First-principles data

Q: What does ωB97M(2)//PBE0-D3(BJ) give for the gas-phase reaction Sn(acnac)2 → Sn(acnac) + acnac (acnac: 4-methylamino-3-penten-2-onato) (remark: not checked against measurements)?
A: The bond-breaking enthalpy at 298 K is 335.6 kJ/mol.

Task: estimate the RPBE//rev-vdW-DF2 result for CH3C(C)CH3 adsorbed on Si-terminated Mo5Si3(110) (remark: the same calculation in rev-vdW-DF2 missed its lab check).
Answer: energy of formation from CH4(g) and H2(g) 4.18 eV

Q: What does B2GP-PLYP-D3(BJ)//ωB97X-D3(BJ) give for the gas-phase ion-pair formation e⁻ + Ru(EtCp)Me(CO) → RuMe(CO)⁺ + EtCp⁻ + e⁻ (remark: not checked against measurements)?
A: The thermodynamic threshold energy at 0 K is 10.01 eV.

Task: estimate the r2SCAN-D4/SMD//B3LYP-D4 result for the aqueous cleavage of the B-N bond of B(OH)2-NHB(NH2)2 (a cluster model of boron nitride) by HF2⁻ (3 further explicit waters, etchant at 1 mol/L, associative path) (remark: this method missed its lab check; the change with temperature is unreliable).
Answer: log10 k (Eyring, per bond, k in s⁻¹, 80 °C, 1 M etchant) 3.6

Q: What does transition-state theory on r2SCAN+rVV10 give for dicarbonyl(cyclopentadienyl)(ethyl)ruthenium adsorbed on β-Si3N4(0001) slab carrying 6.0 OH and 6.0 NH surface groups per nm² (1.50 nm² cell, gas at 10 Pa) (remark: not checked against measurements; the slab has a lower form)?
A: The log10(equilibrium coverage) of the molecularly adsorbed species at 250 °C, as a fraction of sites and with reactions neglected is -7.3.

Task: estimate the transition-state theory on ωB97M-V//r2SCAN+rVV10 result for the reaction [C5H9O2]* + Mo(CO)6 → [C5H9O2]Mo(CO)5* + CO at a full inhibitor layer of pivalic acid (bound by tBuCOOH + OH* → C5H9O2* + H2O; 3.6 per nm²), less one molecule per cell, on amorphous Al2O3 with 7.2 OH per nm² (1.11 nm² cell, gas at 10 Pa) (remark: not checked against measurements; one patch of a glass that a learned potential made; the slab has a lower form; with estimated vibrations).
Answer: Arrhenius activation energy of the surface reaction starting from the adsorbed state at 250 °C 1.53 eV, log10 of the first-order rate constant for reaction of the adsorbed species, in s⁻¹, at 250 °C -2.5, log kb (base 10, backward reaction, s⁻¹) at 250 °C 8.3 and log10 of the reactive uptake coefficient at 250 °C -14.6

Q: What does LAK on r2SCAN geometries give for an O atom (bonded to 3 Ga; 2.90 Å from the defect) at an O vacancy holding one H (charge -1; as H on metal; the missing O was bonded to 3 Ga; nearest metals Ga at 1.7 Å, Ga at 1.9 Å, Ga at 2.2 Å, Ga at 2.7 Å and Ga at 3.2 Å) in am-Ga2O3 (remark: such values missed their lab check; a learned potential made the glass; metals trap two of the electrons, and in HSE06 such forms are almost never as stable as charge +1)?
A: The electric quadrupole coupling constant C_Q of the O-17 nucleus is 6.08 MHz.

Q: What does hybrid DFT (HSE06) give for a tungsten atom occupying a silicon lattice site in zinc blende SiC (in its lowest form at each charge) (remark: not checked against measurements)?
A: The defect level E(+2/+1) − Ev, hydrostatic strain with ΔV/V₀ = -1.5% is 1.119 eV, the defect level E(+2/+1) − Ev, hydrostatic strain with ΔV/V₀ = +1.5% is 1.078 eV, the (+2/+1) transition level above the valence band maximum under -2% biaxial (001) in-plane strain, for the lowest-energy orientation is 0.970 eV, the (+2/+1) transition level above the valence band maximum under +2% biaxial (001) in-plane strain, for the lowest-energy orientation is 0.844 eV, the defect level E(+2/+1) − Ev in the most stable orientation, uniaxially stressed along [110] to -1% strain is 1.017 eV and the defect level E(+2/+1) − Ev in the most stable orientation, uniaxially stressed along [110] to +1% strain is 1.033 eV.